Calculated properties

amorphous InGaZnO_x (In/Ga/Zn molar ratio 3/1/1), In atom (bonded to 6 O at 2.10 to 2.31 Å), non-defective cell, melt-quench realization 8 | HSE06 on r2SCAN geometries (remark: such values missed their lab check, which had only other elements; a learned potential made the glass) | quadrupole coupling C_Q of ¹¹⁵In: -256 MHz
amorphous InGaZnO_x (In/Ga/Zn molar ratio 1/4/1), In atom (bonded to 5 O; 3.07 Å from the defect) at interstitial H (charge +1; as a hydroxyl; nearest metals Ga at 2.4 Å, Ga at 2.4 Å, Ga at 2.7 Å, In at 3.1 Å and Ga at 3.1 Å) | LAK on r2SCAN geometries (remark: such values missed their lab check, which had only other elements; a learned potential made the glass) | quadrupole coupling C_Q of ¹¹⁵In: 149 MHz
amorphous InGaZnO_x (In/Ga/Zn molar ratio 2/1/3), In atom (bonded to 5 O at 2.05 to 2.27 Å), non-defective cell, melt-quench realization 3 | HSE06 on r2SCAN geometries (remark: such values missed their lab check, which had only other elements; a learned potential made the glass) | quadrupole coupling C_Q of ¹¹⁵In: -147 MHz
amorphous InGaZnO_x (In/Ga/Zn molar ratio 3/2/1), In atom (bonded to 5 O at 2.05 to 2.27 Å), non-defective cell, melt-quench realization 4 | HSE06 on r2SCAN geometries (remark: such values missed their lab check, which had only other elements; a learned potential made the glass) | quadrupole coupling C_Q of ¹¹⁵In: 159 MHz
amorphous InGaZnO_x (In/Ga/Zn molar ratio 10/1/1), In atom (bonded to 5 O at 2.07 to 2.27 Å), non-defective cell, melt-quench realization 5 | DFT (r2SCAN) (remark: such values missed their lab check, which had only other elements; a learned potential made the glass) | quadrupole coupling C_Q of ¹¹⁵In: 198 MHz | field-gradient asymmetry η: 0.73
amorphous In-Zn oxide (In:Zn = 5:1), In atom (bonded to 5 O; to 4 O without the defect; 3.65 Å from the defect) at an O vacancy (charge +2; the missing O was bonded to 3 In; nearest metals In at 2.5 Å, In at 2.6 Å, In at 2.6 Å, In at 3.4 Å and In at 3.4 Å) | LAK on r2SCAN geometries (remark: such values missed their lab check, which had only other elements; a learned potential made the glass) | quadrupole coupling C_Q of ¹¹⁵In: 303 MHz
amorphous In-Zn oxide (In:Zn = 2:1), In atom (bonded to 5 O; to 6 O without the defect; 2.06 Å from the defect) at an O vacancy (charge +2; the missing O was bonded to 4 In; nearest metals In at 2.1 Å, In at 2.3 Å, In at 2.5 Å, In at 2.6 Å and In at 3.3 Å) | DFT (r2SCAN) (remark: such values missed their lab check, which had only other elements; a learned potential made the glass) | quadrupole coupling C_Q of ¹¹⁵In: 165 MHz | field-gradient asymmetry η: 0.72
amorphous InGaZnO_x (In/Ga/Zn molar ratio 4/1/1), In atom (neighbours O at 2.04, 2.09, 2.11, 2.21 and 2.38 Å; nearest metal Zn at 3.13 Å; 2.57 Å from the defect) at interstitial H (charge +1; as a hydroxyl; nearest metals In at 2.6 Å, In at 2.7 Å, In at 2.7 Å, In at 3.0 Å and In at 3.1 Å) | LAK on r2SCAN geometries (remark: such values missed their lab check, which had only other elements; a learned potential made the glass) | quadrupole coupling C_Q of ¹¹⁵In: 343 MHz | field-gradient asymmetry η: 0.76
a-In-Zn-O (cation ratio In:Zn = 1:2), In atom (bonded to 5 O at 2.12 to 2.34 Å), non-defective cell, melt-quench realization 7 | DFT (r2SCAN) (remark: such values missed their lab check, which had only other elements; a learned potential made the glass) | quadrupole coupling C_Q of ¹¹⁵In: 239 MHz | field-gradient asymmetry η: 0.49
amorphous In2O3, In atom (bonded to 5 O; to 4 O without the defect; 2.89 Å from the defect) at interstitial H (charge -1; as a hydroxyl; nearest metals In at 2.4 Å, In at 2.6 Å, In at 2.6 Å, In at 2.9 Å and In at 2.9 Å) | LAK on r2SCAN geometries (remark: such values missed their lab check, which had only other elements; a learned potential made the glass; it may ionize in a larger cell; metals trap two of the electrons, and in HSE06 such forms are almost never as stable as charge +1; includes a lasting rearrangement of the glass) | quadrupole coupling C_Q of ¹¹⁵In: -225 MHz
amorphous InGaZnO_x (In/Ga/Zn molar ratio 5/1/6), In atom (bonded to 6 O; 2.65 Å from the defect) at interstitial H (charge +1; as a hydroxyl; nearest metals In at 2.6 Å, Zn at 2.7 Å, In at 2.8 Å, In at 2.8 Å and Ga at 2.9 Å) | HSE06 on r2SCAN geometries (remark: such values missed their lab check, which had only other elements; a learned potential made the glass) | quadrupole coupling C_Q of ¹¹⁵In: -342 MHz
amorphous In-Ga-Zn oxide (In:Ga:Zn = 3:1:2), In atom (bonded to 6 O; 3.84 Å from the defect) at an O vacancy with one H 2.8 Å away (charge -1; as H on metal; the missing O was bonded to 2 In, 1 Ga and 1 Zn; the metals nearest to the vacant site are In at 1.5 Å, In at 2.1 Å, Zn at 2.2 Å, Ga at 2.2 Å and Ga at 3.4 Å) | DFT (r2SCAN) (remark: such values missed their lab check, which had only other elements; a learned potential made the glass; metals trap two of the electrons, and in HSE06 such forms are almost never as stable as charge +1) | quadrupole coupling C_Q of ¹¹⁵In: 201 MHz | field-gradient asymmetry η: 0.30